Within Boltzmann equation in the hybrid HSE06, VMn2O5 (C2/c) (remark: without scattering by spins) is found to have a lattice thermal conductivity anisotropy κ_max/κ_min at 300 K (HSE06) of 1.71, a smallest principal value of the lattice thermal conductivity tensor at 300 K (HSE06) of 1.98 W m-1 K-1 and an average κL at 300 K (HSE06, BTE) of 2.54 W m-1 K-1.
Sc4SiTe3 (Pm-3m) was studied in r2SCAN+rVV10, where its elastic shear modulus equals 44 GPa and its elastic modulus (E) equals 110 GPa.
Within DFT (r2SCAN), CaSr2SbO6 (P21/c) is found to have a crystal density of 5.02 g/cm^3, an energy relative to the most stable decomposition products of 45 meV per atom, a cohesive energy of 5.05 eV atom⁻¹ and a total DOS at the Fermi energy of 0.44 per eV per atom.
Within DFT (r2SCAN), the (01-11) surface plane of Mn3V3Si2 (R32) is found to have a surface energy of 2.3 J m-2.
Within r2SCAN+rVV10, stannite-type SnZnAg2S4 is found to have a wavenumber of the strongest IR band of 326 cm^-1, an IR intensity of the strongest mode of 596 km/mol per formula unit, a total IR intensity per unit volume of 10.43 km/mol per Å³, a relative contribution of the strongest band to the total infrared intensity of 32 % and a highest Γ-point phonon frequency without LO–TO splitting of 344 cm^-1.
γ-LiBO2 was studied in TASK, where its computed smallest vertical gap minus fundamental gap at the TASK level equals 0.14 eV.
PbIn2O5 (Cmcm) was studied in hybrid DFT (HSE06), where its computed smallest direct gap equals 1.74 eV.
Within DFT (r2SCAN), Nb3Se2 (I4/mmm) is found to have a r2SCAN resistivity of a square wire of width 8 nm at 300 K, including any spin-orbit correction of 32.0 micro-ohm cm, a Drude momentum relaxation time of electrons at 300 K in r2SCAN, with any spin-orbit coupling correction included of 10.6 fs, a Ziman resistivity ρe-ph at T = 77 K (r²SCAN plus SOC correction, if any) of 4.09 micro-ohm cm, a ħω_p (r²SCAN) of 4.10 eV, a d ln ρe-ph/dT at T = 300 K (r2SCAN, SOC-corrected where applicable) of 0.364 % per K and a maximum-to-minimum directional resistivity ratio from r2SCAN with any spin-orbit coupling correction of 21.37.
SnBeAg2Se4 (I-4) was studied in DFT (r2SCAN), where its crystal density equals 5.59 g/cm^3, its energy relative to the most stable decomposition products equals 1 meV per atom and its cohesive energy equals 3.32 eV atom⁻¹.
Within hybrid DFT (HSE06), ZrSrP2 (R-3m) is found to have an atomic volume of 23 Å³/atom.
Within G0W0@r2SCAN, HfZrS2 (R-3m) is found to have a τe at 2 eV (G₀W₀) of 4.0 fs, a G0W0 electron inelastic scattering length at 2 eV of 2.2 nm, a G0W0 electron inelastic scattering length at 5 eV of 1.0 nm, an inelastic lifetime τ of 2 eV holes in the G0W0 approximation of 4.8 fs and an inelastic mean free path (IMFP) of 2 eV holes from G₀W₀ of 4.3 nm.
Ni2Fe7 (P-3m1) was studied in DFT (r2SCAN), where its net magnetization equals 2.4 Bohr magnetons per atom.
Within a photodiode's simulation (drift-diffusion, with HSE06's gap and AMSET on r2SCAN's bands), AlAcO3 (Pm-3m) is found to have a bandwidth-efficiency product of 0.00 GHz and a quantum efficiency η at λ = 266 nm of 0.00 %.
Within DFT (r2SCAN), GaSr2SbO6 (R-3) is found to have an atomic volume of 12 Å³/atom.
ZnMgTe2 (P-4m2) was studied in HSEsol, where its atomic volume equals 30 Å³/atom.
Within DFT (r2SCAN), the (01-12) surface plane of Cu3Pt2 (R-3m) is found to have a surface energy of 1.8 J m-2.
orthorhombic TaLaO4 was studied in strained cells' levels (r2SCAN, without spin-orbit coupling), where its hole deformation potential equals 2.3 eV.
Na2ZnGeO4 (Pc) was studied in DFT (r2SCAN), where its a-axis lattice thermal conductivity at 300 K (r2SCAN, phonon BTE) equals 6.72 W m-1 K-1, its κL along b at 300 K (r2SCAN, phonon BTE) equals 5.07 W m-1 K-1, its κph ∥ c (300 K, BTE, r2SCAN) equals 7.34 W m-1 K-1, its thermal-conductivity-weighted median phonon mean free path at 300 K from r2SCAN BTE calculations equals 57.4 nm, its Tr(κL)/3 of the isotopically pure material at 300 K (BTE, r2SCAN functional) equals 6.53 W m-1 K-1 and its four-phonon contribution to the total scattering rate of heat-carrying phonons at 300 K (BTE, r2SCAN) equals 9.0 %.
Within DFT (r2SCAN), Ni2LiSi (Fm-3m) is found to have a net magnetization of 0.0 Bohr magnetons per atom.
The (31-1) surface plane of FeBa2TlO5 (C2/c) was studied in r2SCAN+U, where its surface energy equals 0.9 J m-2.
Within hybrid DFT (HSE06), B3 AlSb is found to have a computed band gap of 1.8 eV. When it is measured, the band gap is 1.58 eV (sphalerite, 300 K, indirect).
Zr5HfN3 (Cmmm) was studied in r2SCAN+rVV10, where its ωp,mid/ωp,max (principal values) equals 0.59, its flat-surface solar absorptance equals 49 %, its daylight transmittance at a film thickness of 10 nm equals 33 %, its plasmonic figure of merit −ε′/ε″ at 633 nm equals 0.00, its R(633 nm) equals 44 % and its reflectance contrast between polarisations at 633 nm equals 10 points.
The (010) surface of NaInSn2 (P212121) was studied in DFT (r2SCAN), where its surface energy equals 0.5 J m-2.
Ti5HfC4 (C2/m) was studied in DFT (r2SCAN), where its crystal density equals 6.09 g/cm^3, its energy relative to the most stable decomposition products equals 94 meV per atom, its cohesive energy equals 6.84 eV atom⁻¹ and its total DOS at the Fermi energy equals 0.58 per eV per atom.
Within DFT (r2SCAN), Fe4MnSi3 (Im-3m) is found to have an elastic shear modulus of 176 GPa and an elastic modulus (E) of 433 GPa.
cubic spinel In2CdO4 was studied in HSE06 with spin-orbit coupling where it matters, over all directions, where its me* equals 0.23 m_0.
Within r2SCAN+rVV10, the (150) surface plane of PtAgAsS2 (Cmc21) is found to have a surface energy of 0.9 J m-2.
Within DFT (r2SCAN), YSc3O6 (Ia-3) is found to have an elastic shear modulus of 79 GPa and an elastic modulus (E) of 207 GPa.
Within hybrid DFT (HSE06), AlNaO2 (Pna21) is found to have a computed band gap of 5.7 eV.
RuLaCa2O6 (Pc) (temperature: 300, mass of: Ca, mass: 76.5) was studied in Boltzmann equation in r2SCAN, with Ca's mass set to 76.5 (remark: without scattering by spins), where its phonon thermal conductivity along the b axis at T = 300 K from r²SCAN Boltzmann transport calculations with the mass of one atomic species modified equals 2.26 W m-1 K-1 and its κL along c at 300 K (r2SCAN BTE, mass of one atomic species changed) equals 2.34 W m-1 K-1.
Within r2SCAN+rVV10, EuPb2I6 (R-3m) (remark: the magnetic order is undecided) is found to have a net magnetization of 0.8 Bohr magnetons per atom.
Within r2SCAN+rVV10, CuBiTe2 (Pnma) is found to have an a-axis lattice thermal conductivity at 300 K (r2SCAN, phonon BTE) of 1.14 W m-1 K-1, a κL along b at 300 K (r2SCAN, phonon BTE) of 1.80 W m-1 K-1, a κph ∥ c (300 K, BTE, r2SCAN) of 0.66 W m-1 K-1, a thermal-conductivity-weighted median phonon mean free path at 300 K from r2SCAN BTE calculations of 43.1 nm, a Tr(κL)/3 of the isotopically pure material at 300 K (BTE, r2SCAN functional) of 1.21 W m-1 K-1 and a four-phonon contribution to the total scattering rate of heat-carrying phonons at 300 K (BTE, r2SCAN) of 15.0 %.